Computed values

[SevenNet-l3i5 (machine-learned potential)] Na2BrI (R-3m, #166): θD from the mean sound velocity = 165.2 K
[HSE] BaZnCd6 (P4/mmm, #123): calculated electronic band gap = 0.00 eV
[r²SCAN] LiGaCl4 (lithium tetrachlorogallate) (I-4, #82), at 0.5 gigapascals (remark: doubtful: two programs disagree under PBEsol): volume per atom = 25.1 Å³ per atom
[rev-vdW-DF2] Hf2TiPtSe8 (P2/m, #10), at 2 gigapascals (remark: doubtful: the average over energy may be far from the value at the Fermi level itself, and can even change the other way): density of electronic states g(E) within roughly 0.4 eV on either side of the Fermi level = 0.265 states/eV per atom
[PET-OMAD-S (machine-learned potential)] Pt3PdTe8 (R-3m, #166) (remark: doubtful: it includes the strain energy of another functional's geometry): enthalpy of formation = -0.30 eV/atom
[GGA-PBEsol] PdCo2Sn4 (R-3m, #166): volume per atom = 18.5 Å³ per atom
[r²SCAN] Cd5Hg3S8 (P3m1, #156), ordering with P3m1 symmetry, 38% of pairs unlike: volume per atom = 25.7 Å³ per atom
[GGA-PBEsol] La4GeAsSe2 (Imma), Imma order with 62% unlike pairs: enthalpy of formation = -1.65 eV/atom
[SevenNet-l3i5 (machine-learned potential)] BaSrZrS4 (I4mm, #107): enthalpy of formation = -1.85 eV/atom
[r²SCAN] Al4B3Sb3As4 (R3m, #160): D_calc = 4.492 g/cc, average nearest-neighbor distance = 2.282 angstrom, lattice parameter along the a axis = 3.889 angstrom, c lattice constant = 68.19 angstrom, average distance from the Sb site to its 4 nearest neighbors = 2.486 angstrom
[MACE-MPA-0 (machine-learned potential)] Co4PtRh3 (R3m, #160): minimum optical phonon frequency ω_min at the Γ point (imaginary modes negative) = 45.51 cm^-1
[GGA-PBEsol] PdCu15 (P-6m2, #187): density of electronic states g(E) within roughly 0.4 eV on either side of the Fermi level = 0.352 states/eV per atom
[MACE-MPA-0 (machine-learned potential)] CoPt6In (P4/mmm, #123), (001) biaxial strain, ε = -0.5% (remark: not the ground state): ΔE vs. the undeformed cell = 0.536 meV/atom, average in-plane stress (tensile positive) = -1.115 GPa
[SCAN] cubic caesium lead chloride, (001) biaxial strain, ε = -1%: calculated electronic band gap = 2.17 eV
[r²SCAN] monoclinic yttrium sesquioxide (C2/m, #12), (010) biaxial strain, ε = +3%: electron effective mass m* = 1.12 m0
[r²SCAN+rVV10] Ta2TiSi2C5 (P3m1, #156), at 20 gigapascals: density of electronic states g(E) within roughly 0.2 eV on either side of the Fermi level = 0.335 states/eV per atom
[vdW-DF2] MgAuP (P6_3/mmc, #194), at 8 gigapascals: volume per atom = 18.2 Å³ per atom
[MS2] MnAu2Sn (Fm-3m, #225): net magnetization = 1.08 Bohr magnetons per atom
[optPBE-vdW] Mn2Fe5Pt3 (P2/m, #10) (remark: doubtful): volume per atom = 13.8 Å³ per atom
[DFT-LDA] ZrB (zirconium monoboride) (Pnma, #62): density of electronic states g(E) within roughly 0.2 eV on either side of the Fermi level = 0.669 states/eV per atom
[GGA-PBEsol] Zn2SnGeP4 (P1): enthalpy of formation = -0.19 eV/atom
[GGA-PBEsol] SrFeAlSe4 (P4/nbm): largest atomic spin magnetic moment = 3.436 μ_B
[HSE] Sr3Ga3Ge2NbO14 (P321): volume per atom = 13.7 Å³ per atom
[MS-B86bl] LaIrSbO6 (P312, #149): density of electronic states g(E) within roughly 0.2 eV on either side of the Fermi level = 0.503 states/eV per atom, spin polarization P close to the Fermi level = -94.02 %, largest atomic spin magnetic moment = 0.650 μ_B